Simulation summary

Q: What does two-component LDA give for cubic Zr₃Hg in Pm3̄m, cubic?
A: The bulk positron lifetime is 150 ps.